Simulation summary

formula  symmetry  system  functional  remark  result  measured
Mg2SnGeN4  Pmn21  interstitial H, in the growth that favours it most  r2SCAN with HSE06 band edges  -  formation energy (charge +1, Fermi level at VBM) -0.78 eV; formation energy (charge 0, Fermi level at VBM) 1.92 eV; formation energy (charge -1, Fermi level at VBM) 4.73 eV  -
orthorhombic hafnium oxide (HfO2)  Pca2_1  strontium–aluminum complex (Sr_Hf–Al_Hf)  PBE0  -  pairing energy (energy cost of separating the pair) for Al_Hf⁻ + Sr_Hf²⁻ → (Al_Hf-Sr_Hf)³⁻ 0.11 eV  -
orthorhombic CuSbSe3  Cmc2_1  -  r2SCAN+rVV10  -  exfoliation energy 24.3 meV/Å²; exfoliation energy 62 meV/atom; exfoliation energy relative to a lower-energy bulk stacking 25.3 meV/Å²; single-layer electronic density of states at the Fermi energy 0.80 per eV per atom; monolayer work function 5.66 eV  -
monoclinic tin(IV) sulfite (Sn(SO3)2)  P2_1/c  chlorine-on-oxygen substitution, on the 4e position, fractional coordinates 0.09, 0.08, 0.75  r2SCAN with HSE06 band edges  -  (+/0) donor level above the valence band 2.12 eV; (+/0) donor level below the conduction band 2.26 eV; (0/−) acceptor level above the valence band 3.56 eV; (0/−) acceptor level below the conduction band 0.82 eV  -
zincblende cadmium selenide  F-43m  Cd_i diffusion, ion charge: 2, path: the easiest  r2SCAN+rVV10 on a learned potential's paths  -  activation barrier for hopping 0.49 eV  -
rhodonite (manganese metasilicate)  P-1  -  r2SCAN+U  -  energy above hull (E_hull) 0.0 meV/atom; theoretical density 3.74 g/cm^3  density = 3.62 g/cm³ (rhodonite, natural mineral, may contain Ca)
Rb3Nb2Br9  P63/mmc  (0001) surface, ending in Rb over 3 Br  r2SCAN+rVV10  -  outward relaxation of surface Rb atoms relative to the slab center -0.23 Å  -
wurtzite aluminum arsenide  -  magnesium-on-aluminum substitution  r2SCAN with HSE06 band edges  -  (0/−) acceptor level above the valence band 0.09 eV; (0/−) acceptor level below the conduction band 2.30 eV  -
Cr6CN2  P-31m  dilute Pt solute  r2SCAN meta-GGA  it replaces Cr; with a chemical potential of 0.0 eV for the replaced atom  solution enthalpy referenced to the pure solute element 1.32 eV  -
tetragonal HfTi2Pd4Sb4(101) surface  I-42m  terminated by a half-occupied layer of Sb over Pd, from the bulk band edges  HSE06 hybrid DFT  -  electron affinity χ 3.82 eV  -
tetragonal GaAlSb2  P-4m2  carbon-on-antimony substitution  HSE06 hybrid DFT  -  (0/−) acceptor level above the valence band 0.02 eV; (0/−) acceptor level below the conduction band 1.08 eV  -
Ir4Ge3Si  Pm  (100) surface, ending in Ge over 2 Ir and Si  r2SCAN meta-GGA  -  work function φ 4.78 eV  -